Calculations on Fe₇Si₂O₁₂ (C2/c, #15) with HISS yield a magnetic moment of 1.4 μ_B/atom.
With PBEsol, we obtain for Co₇Ti₂ (C2/m, #12) (remark: doubtful: it relaxed to a cell whose proportions differ from the given one's by over 8%) a magnetic moment of 0.8 μ_B/atom.
Calculations on GaNi₉Sc₂ (P4/mmm, #123) (-1.2% biaxial strain in the (001) plane) with HSE06 (remark: doubtful: the cells may be in different spin or electronic states, so their differences needn't come from the stated change) yield a magnetic moment of 0.2 μ_B/atom.
Calculations on ZnCo₂Fe (Fm-3m, #225) with BEEF-vdW yield a magnetic moment of 1.3 μ_B/atom.
With r2SCAN, we obtain for chromium(II) selenide (CrSe) (Cmcm, #63) a magnetic moment of 2.0 μ_B/atom.
Calculations on Co₄Pd₃Pt (I4/mmm, #139) with r2SCAN yield a magnetic moment of 1.2 μ_B/atom.
With PBEsol, we obtain for Co₂Cu₂Ru₃ (C2/m, #12) a magnetic moment of 0.4 μ_B/atom.
Calculations on Co₅NbTi₄ (P4/mmm, #123) (-0.8% biaxial strain in the (100) plane) with PBEsol (remark: doubtful) yield a magnetic moment of 0.0 μ_B/atom.
With MS-PBEl, we obtain for Ni₂Pt₂CoFe (P-6m2, #187) a magnetic moment of 1.2 μ_B/atom.
Calculations on U3Fe2NiAl3 (P-62m) with vdW-DF-cx+SOC yield a magnetic moment of 0.3 μ_B/atom.
With SCAN, we obtain for GaMnO₃ (P6₃/mmc, #194) a magnetic moment of 0.8 μ_B/atom.
With TASK, we obtain for AlSmH₆ (R-3m, #166) a magnetic moment of 0.6 μ_B/atom.
With PBEsol, we obtain for AgNiBa₄O₈ (Cmmm, #65) a magnetic moment of 0.1 μ_B/atom.
With LDA, we obtain for Fe4CoAl2 (R-3m) a magnetic moment of 1.0 μ_B/atom.
With r2SCAN, we obtain for PtNi (Amm2, #38) a magnetic moment of 0.6 μ_B/atom. When PtNi (disordered, Fm-3m) is measured, the saturation moment per atom is 0.25 μB (disordered, vibrating sample magnetometer).
With r2SCAN, we obtain for InCoTiHf (P4mm, #99) (+2% uniaxial strain along [110]) a magnetic moment of 0.4 μ_B/atom.